DFT results

PET-OMat-S (machine-learned potential) run on CaHfCu4Al2 (P-6m2, hexagonal), Ti_Hf, 1/4 substitution finished: substitution energy = 0.3 eV
r²SCAN run on SrMnCr2O8 (P-3), Mo substituting for Cr, 1 in 6 (remark: not the ground state) finished: total magnetic moment per cell = 15 μ_B, maximum spin magnetic moment on a single atom = 4.097 μ_B
HISS run on Zr3Ti2S10 (C2/m, monoclinic), two-dimensional structure, 1 ML finished: calculated E_gap = 1.8 eV
GGA-PBEsol run on Sb6S4Se2Te3, neutral S_Se (3-fold site) in a sheet, 30-atom host supercell finished: out-of-plane distance between the outermost atoms = 7.124 Å, average outward relaxation of the first-neighbor shell around the defect = -0.017 Å, maximum change in position of a host atom = 0.033 Å
GGA-PBEsol run on Ti3NbFe2 (P4/mmm, tetragonal) finished: lowest zone-center optical phonon frequency (negative if imaginary) = 107.0 cm⁻¹
r²SCAN run on Sr3Zn8Ga3 (P-1, triclinic), neutral V_Zn (9-fold site), 28-atom host supercell, chemical potentials taken from the elemental phases (remark: doubtful: a label or description may not fit the structure that was computed) finished: formation enthalpy = 0.5 eV
GGA-PBEsol run on uranium tetraaluminide (Imma, orthorhombic), (100) surface, 4.3-Å-thick slab (remark: not the ground state) finished: total magnetic moment per atom = 0.5 μB/atom
HISS+SOC run on YAuO (P4/nmm, tetragonal), (100) surface, 5.7-Å-thick slab finished: calculated smallest valence-to-conduction band gap at the same k-point = 0.713 eV
HSE06 run on Ba2Ag3Al4Sn (C222), Ge substituting for Al (site 3 of 3), 1 in 12 finished: near-Fermi-level density of states (DOS, window half-width ≈ 0.4 eV) = 0.401 states/eV per atom
HSE06 run on Hf6FeGe2 (P31m, trigonal), neutral N_i, 27-atom host supercell finished: near-Fermi-level density of states (DOS, window half-width ≈ 0.4 eV) = 0.533 states/eV per atom
r²SCAN run on Hf2Ti4In2C (I4/mmm), (101) surface, 14.7 Å film finished: avg. NN distance r_NN = 2.325 Å, distance between the top and bottom atomic planes of the slab = 12.91 Å, shortest interatomic distance = 2.075 Å
r²SCAN run on Pd5SnGe (P4/mmm), neutral Sn vacancy, 28-atom cell, from the pure elements finished: formation enthalpy = 3.3 eV
N12 run on MgInAlSe4 (I-4, tetragonal), Si_Al, 1/8 substitution (remark: doubtful: it includes the strain energy of another functional's geometry) finished: substitution energy = 2.0 eV
MACE-MPA-0 (machine-learned potential) run on Mn7Fe (Fm-3m), neutral Mn vacancy (next to 2 Fe and 10 Mn), 32-atom cell, Fe-rich finished: formation enthalpy = 1.9 eV
r2SCAN+D3(BJ)-ATM run on Pd2CuAl (I4/mmm, tetragonal), (100) surface, 12.0-Å-thick slab finished: surface energy γ = 1.9 J m⁻²
r²SCAN run on WFePt2 (P4/mmm, tetragonal) finished: near-Fermi-level density of states (DOS, window half-width ≈ 0.4 eV) = 0.530 states/eV per atom, spin polarisation near the Fermi level = -26.40 %, maximum spin magnetic moment on a single atom = 3.210 μ_B